Formula	Space group	Case	Functional	Result	experimental value
cristobalite-type boron arsenate	-	(100) surface	DFT (r2SCAN)	surface formation energy 0.66 J m-2	-
ScNiZn3Bi4	P3	-	r2SCAN+rVV10	cell volume per atom 23.3 Å³ per atom	-
SnSrO	P$\bar{1}$	-	DFT (r2SCAN)	heat of formation -1.90 eV atom⁻¹	-
ZnNi$_{2}$Fe	Fm$\bar{3}$m	(210) surface	DFT (r2SCAN)	workfunction 4.35 eV	-
TaMgO	P$\bar{3}$m1	-	DFT (r2SCAN)	magnetic moment per atom 0.00 Bohr magnetons per atom	-
MgCd2As2	P42/nmc	-	r2SCAN+rVV10	calculated lowest direct bandgap 0.49 eV; calculated SOC-corrected band gap 0.42 eV	-
AlIrMn$_{4}$	Amm2	-	DFT (r2SCAN)	heat of formation -0.35 eV atom⁻¹	-
Ti$_{2}$MgCN$_{2}$	P$\bar{3}$m1	-	DFT (r2SCAN)	bulk modulus B 229 GPa	-
V$_{6}$Ta$_{2}$La$_{3}$SrNa$_{4}$O$_{24}$	C2	-	DFT (r2SCAN)	calculated density 5.95 g cm⁻³; E$_{compound}$ − E$_{competing}$ phases 25 meV per atom; energy of cohesion 6.21 eV atom⁻¹; DOS(E$_{F}$) 0.19 per eV per atom	-
Al$_{2}$CuLiS$_{4}$	I$\bar{4}$	-	DFT (r2SCAN)	calculated density 2.77 g cm⁻³; energy of cohesion 4.28 eV atom⁻¹	-
CdHg$_{2}$Te$_{2}$S	Cmc2$_{1}$	(100) surface	r2SCAN+rVV10	VBM depth below vacuum 5.54 eV	-
ordered Hg$_{0.5}$Zn$_{0.5}$As$_{2}$	C2	-	AFQMC on cohesion (with the RPA's size correction)	atomisation energy per atom calculated with AFQMC 2.28 eV atom⁻¹; fraction of the cohesive energy due to electron correlation 77 %	-
PtPdCo$_{6}$	P4/mmm	(103) surface	DFT (r2SCAN)	surface formation energy 2.12 J m-2	-
RuCu$_{2}$S$_{3}$	Cc	-	r2SCAN+rVV10	calculated density 5.18 g cm⁻³; E$_{compound}$ − E$_{competing}$ phases 173 meV per atom; energy of cohesion 4.34 eV atom⁻¹; DOS(E$_{F}$) 0.09 per eV per atom	-
zinc molybdate (ZnMoO$_{4}$)	I$\bar{4}$	spin polarization neglected	DFT (r2SCAN)	calculated density 2.56 g cm⁻³; energy of cohesion 5.02 eV atom⁻¹	ZnMoO4 (P-1): density = 4.34 g/cm³
Mn$_{2}$Li$_{2}$GeO$_{5}$	Pnma	-	DFT (r2SCAN)	cell volume per atom 11.2 Å³ per atom	-
Zr$_{3}$LaN$_{5}$	C2/m	-	DFT (r2SCAN)	calculated energy gap 0.16 eV	-
Zr$_{2}$CaCN$_{2}$	P$\bar{3}$m1	-	DFT (r2SCAN)	bulk modulus B 190 GPa	-
V8MoGe	P2/m	(10-3) surface	DFT (r2SCAN)	surface formation energy 2.38 J m-2	-
NaBaAlWO6	P4/nmm	-	DFT (r2SCAN)	calculated density 6.69 g cm⁻³; E$_{compound}$ − E$_{competing}$ phases 74 meV per atom; energy of cohesion 5.95 eV atom⁻¹	-
Mo$_{2}$ZrO$_{6}$	P2$_{1}$/c	-	r2SCAN+rVV10	magnetic moment per atom 0.00 Bohr magnetons per atom	-
Sn$_{4}$Al$_{2}$Ru	P4/mmm	-	DFT (r2SCAN)	cell volume per atom 22.1 Å³ per atom	-
CdSb4Te4	P-3m1	-	HSE06 with spin-orbit coupling	SOC-included electronic gap at the HSE06 level 0.11 eV; E$_{inv}$ (HSE06, negative for inverted bands) -0.38 eV	-
NbCuO$_{4}$	P2$_{1}$/m	-	DFT (r2SCAN)	calculated density 5.13 g cm⁻³; E$_{compound}$ − E$_{competing}$ phases -9 meV per atom; energy of cohesion 5.57 eV atom⁻¹	-
InNi$_{2}$Sb$_{3}$	P2	-	r2SCAN+rVV10	calculated energy gap 0.00 eV	-
Cu$_{3}$WAs$_{4}$	P$\bar{6}$m2	-	r2SCAN+rVV10	calculated density 8.65 g cm⁻³; E$_{compound}$ − E$_{competing}$ phases 111 meV per atom; energy of cohesion 4.05 eV atom⁻¹; DOS(E$_{F}$) 0.35 per eV per atom	-
Ir$_{4}$Mn$_{3}$Ge	R$\bar{3}$m	-	DFT (r2SCAN)	calculated energy gap 0.00 eV	-
CuBiP$_{2}$Se$_{6}$	R$\bar{3}$	-	AMSET (on r2SCAN's bands)	μ$_{e}$ in the photovoltaic cell 73.3 cm2/V·s; μ$_{h}$ in the photovoltaic cell 4.7 cm2/V·s	-
sodium ferrite (NaFeO$_{2}$)	Fdd2	-	hybrid DFT (HSE06)	heat of formation -1.71 eV atom⁻¹	NaFeO2 (orthorhombic, Pna21): formation enthalpy = -698.3 kJ/mol (298 K)
CrGeMoO6	P-421m	double counting: following, kelvin: 600	PBEsol+DMFT at 600 K, paramagnetic	calculated energy gap of the paramagnetic state from dynamical mean-field theory 0.7 eV; max. long-lived local moment m$_{z}$ (DMFT, PM phase) 2.90 μB; largest single-axis instantaneous local moment from dynamical mean-field theory 3.09 μB	-
Nb$_{3}$Hf$_{5}$	Immm	-	DFT (r2SCAN)	magnetic moment per atom 0.00 Bohr magnetons per atom	-
Cu3SnS4	Pmn21	-	r2SCAN+rVV10	heat of formation -0.43 eV atom⁻¹	-